Rh<sub>2</sub>PtGe (space group Cmcm, No. 63)
functional: r²SCAN
field gradient Vzz (Pt): 6.51 ×10²¹ V/m²
field gradient's asymmetry (Pt): 0.29

CaZrIr<sub>2</sub>Al (space group I-4m2, No. 119)
functional: r²SCAN
field gradient Vzz (Ir): -20.0 ×10²¹ V/m²
field gradient's asymmetry (Ir): 0.77
quadrupole coupling size (Ir): 395 MHz
highest NQR line (Ir): 216 MHz

La<sub>2</sub>Rh<sub>3</sub>Pt (space group R-3m, No. 166)
functional: r²SCAN
field gradient Vzz (Pt): -28.8 ×10²¹ V/m²
field gradient's asymmetry (Pt): 0.00

SrAu<sub>2</sub>SiSe<sub>4</sub> (space group I222, No. 23)
functional: r²SCAN+rVV10
field gradient Vzz (Au): -39.5 ×10²¹ V/m²
field gradient's asymmetry (Au): 0.01

FeRhPdPt (space group I-4m2)
functional: r²SCAN
field gradient Vzz (Pt): -1.05 ×10²¹ V/m²
field gradient's asymmetry (Pt): 0.00

YIr (space group Pnma)
functional: r²SCAN
field gradient Vzz (Ir): 16.7 ×10²¹ V/m²
field gradient's asymmetry (Ir): 0.20
quadrupole coupling size (Ir): 329 MHz
highest NQR line (Ir): 165 MHz

ScCoIrSi<sub>2</sub> (space group I-4m2, No. 119)
functional: r²SCAN
field gradient Vzz (Ir): 3.53 ×10²¹ V/m²
field gradient's asymmetry (Ir): 0.00
quadrupole coupling size (Ir): 69.7 MHz
highest NQR line (Ir): 34.9 MHz

Mg<sub>4</sub>HfPt<sub>15</sub> (space group P4/mmm, No. 123)
functional: r²SCAN
field gradient Vzz (Hf): -2.03 ×10²¹ V/m²
quadrupole coupling size (Hf): 166 MHz
highest NQR line (Hf): 35.5 MHz

K<sub>2</sub>Pr<sub>2</sub>IrO<sub>7</sub> (space group R-3c, No. 167)
functional: r²SCAN
field gradient Vzz (Ir): 5.42 ×10²¹ V/m²
field gradient's asymmetry (Ir): 0.03

La<sub>2</sub>AuSn (space group P2<sub>1</sub>/m, No. 11)
functional: r²SCAN
field gradient Vzz (Au): 28.1 ×10²¹ V/m²
field gradient's asymmetry (Au): 0.50
quadrupole coupling size (Au): 371 MHz
highest NQR line (Au): 193 MHz

AuInZrTe3 (space group Cmcm)
functional: r²SCAN+rVV10
field gradient Vzz (Au): 3.31 ×10²¹ V/m²
field gradient's asymmetry (Au): 0.44
quadrupole coupling size (Au): 43.8 MHz
highest NQR line (Au): 22.6 MHz

Ni<sub>2</sub>IrGa (space group P4/mmm, No. 123)
functional: r²SCAN
field gradient Vzz (Ir): -18.5 ×10²¹ V/m²
field gradient's asymmetry (Ir): 0.00

Ba<sub>2</sub>Ca<sub>2</sub>Zn (space group I4/mmm, No. 139)
functional: r²SCAN
field gradient Vzz (Ba): 0.16 ×10²¹ V/m²
field gradient's asymmetry (Ba): 0.00
quadrupole coupling size (Ba): 0.910 MHz
highest NQR line (Ba): 0.455 MHz
field gradient Vzz (Ca): -0.20 ×10²¹ V/m²
field gradient's asymmetry (Ca): 0.00

YPt<sub>2</sub>B (space group P6<sub>2</sub>22, No. 180)
functional: r²SCAN
field gradient Vzz (Pt): 17.9 ×10²¹ V/m²
field gradient's asymmetry (Pt): 0.39

IrPd<sub>3</sub>Ge<sub>2</sub> (space group Ibam, No. 72)
functional: r²SCAN
field gradient Vzz (Ir): 14.8 ×10²¹ V/m²
field gradient's asymmetry (Ir): 0.90
quadrupole coupling size (Ir): 292 MHz
highest NQR line (Ir): 165 MHz

AuZn<sub>6</sub>Ga<sub>2</sub> (space group Immm, No. 71)
functional: r²SCAN
field gradient Vzz (Au): -5.56 ×10²¹ V/m²
field gradient's asymmetry (Au): 0.71
quadrupole coupling size (Au): 73.5 MHz
highest NQR line (Au): 39.7 MHz

Pd<sub>2</sub>IrTe<sub>6</sub> (space group C2/m, No. 12)
functional: r²SCAN+rVV10
field gradient Vzz (Ir): 13.5 ×10²¹ V/m²
field gradient's asymmetry (Ir): 0.11

SrScZrPt<sub>2</sub> (space group I-4m2, No. 119)
functional: r²SCAN
field gradient Vzz (Pt): -21.9 ×10²¹ V/m²
field gradient's asymmetry (Pt): 0.16

La<sub>2</sub>IrS<sub>5</sub> (space group Pbam, No. 55)
functional: r²SCAN
field gradient Vzz (Ir): -5.38 ×10²¹ V/m²
field gradient's asymmetry (Ir): 0.36

PtCu<sub>4</sub>Zn<sub>3</sub> (space group Pmma, No. 51)
functional: r²SCAN
field gradient Vzz (Pt): 5.04 ×10²¹ V/m²
field gradient's asymmetry (Pt): 0.66

TiTaPt<sub>6</sub> (space group P4/mmm, No. 123)
functional: r²SCAN
field gradient Vzz (Ta): -0.59 ×10²¹ V/m²

Ni<sub>3</sub>IrGa<sub>4</sub> (space group I4/mmm, No. 139)
functional: r²SCAN
field gradient Vzz (Ir): 4.04 ×10²¹ V/m²
field gradient's asymmetry (Ir): 0.00
quadrupole coupling size (Ir): 79.7 MHz
highest NQR line (Ir): 39.8 MHz

BaAuZn<sub>2</sub>P (space group I4mm, No. 107)
functional: r²SCAN
field gradient Vzz (Au): -9.94 ×10²¹ V/m²
field gradient's asymmetry (Au): 0.00

LaMg<sub>2</sub>AuIn (space group I4mm, No. 107)
functional: r²SCAN
field gradient Vzz (Au): -5.84 ×10²¹ V/m²
field gradient's asymmetry (Au): 0.00
quadrupole coupling size (Au): 77.2 MHz
highest NQR line (Au): 38.6 MHz

AcPtAl<sub>4</sub>Si<sub>2</sub> (space group P4/mmm, No. 123)
functional: r²SCAN
field gradient Vzz (Si): 1.07 ×10²¹ V/m²

LaIr<sub>3</sub>Ge<sub>2</sub> (space group P6/mmm, No. 191)
functional: r²SCAN
field gradient Vzz (Ir): -9.03 ×10²¹ V/m²
field gradient's asymmetry (Ir): 0.89

W<sub>5</sub>Rh<sub>6</sub>Pt (space group Immm, No. 71)
functional: r²SCAN
field gradient Vzz (Pt): 2.91 ×10²¹ V/m²
field gradient's asymmetry (Pt): 0.93

SrIrGaSn (space group R3m, No. 160)
functional: r²SCAN
field gradient Vzz (Ir): 18.3 ×10²¹ V/m²
field gradient's asymmetry (Ir): 0.00

Ni<sub>2</sub>AuSn<sub>4</sub> (space group R-3m, No. 166)
functional: r²SCAN
field gradient Vzz (Au): -22.9 ×10²¹ V/m²
field gradient's asymmetry (Au): 0.00
quadrupole coupling size (Au): 304 MHz
highest NQR line (Au): 152 MHz

Rb<sub>6</sub>OsP<sub>4</sub> (space group P6<sub>3</sub>mc, No. 186)
functional: r²SCAN+rVV10
field gradient Vzz (Os): -1.20 ×10²¹ V/m²
field gradient's asymmetry (Os): 0.40
quadrupole coupling size (Os): 25.0 MHz
highest NQR line (Os): 12.8 MHz

Ca<sub>3</sub>AuGa<sub>3</sub>Sn<sub>2</sub> (space group P-62m, No. 189)
functional: r²SCAN
field gradient Vzz (Au): -4.87 ×10²¹ V/m²
field gradient's asymmetry (Au): 0.00

Y<sub>3</sub>IrAu<sub>2</sub>Zn<sub>3</sub> (space group P-62m, No. 189)
functional: r²SCAN
field gradient Vzz (Au): 8.26 ×10²¹ V/m²
field gradient's asymmetry (Au): 0.00
quadrupole coupling size (Au): 109 MHz
highest NQR line (Au): 54.6 MHz